Pca2_1 Hf0.5Zr0.5O2 (111) slab in vacuum (5 cation layers), polar c axis, alternating Hf and Zr planes, 4 O adsorbed as peroxide on each surface per 45 Å² cell | r2SCAN+rVV10 (remark: not checked against measurements) | average Bader charge on the cations of cation plane 1, counting from the surface with positive polarization charge: 2.63 e | average Bader charge on the cations of cation plane 2, counting from the surface with positive polarization charge: 2.67 e | average Bader charge on the cations of cation plane 3, counting from the surface with positive polarization charge: 2.67 e | average Bader charge on the cations of cation plane 4, counting from the surface with positive polarization charge: 2.67 e | average Bader charge on the cations of cation plane 5, counting from the surface with positive polarization charge: 2.64 e
a free-standing (101) film of 8 cation layers cut from polar orthorhombic (Pca21) HfO2, polar axis c, with 1 H2O taken up on each face per 36 Å² cell | r2SCAN+rVV10 (remark: not checked against measurements; it may have no barrier to the lower form; only metastable) | average Bader charge on the cations of cation plane 1, counting from the surface with positive polarization charge: 2.62 e | average Bader charge on the cations of cation plane 2, counting from the surface with positive polarization charge: 2.65 e | average Bader charge on the cations of cation plane 3, counting from the surface with positive polarization charge: 2.66 e | average Bader charge on the cations of cation plane 4, counting from the surface with positive polarization charge: 2.66 e | average Bader charge on the cations of cation plane 5, counting from the surface with positive polarization charge: 2.66 e | average Bader charge on the cations of cation plane 6, counting from the surface with positive polarization charge: 2.67 e
a free-standing (001) film of 6 cation layers cut from monoclinic (P21/c) ZrO2, at -3% biaxial strain, bare | r2SCAN+rVV10 (remark: not checked against measurements) | ⟨q_Bader⟩ of cations in cation layer 1 (surface layer = 1, average of both faces): 2.60 e | ⟨q_Bader⟩ of cations in cation layer 2 (surface layer = 1, average of both faces): 2.66 e | ⟨q_Bader⟩ of cations in cation layer 3 (surface layer = 1, average of both faces): 2.66 e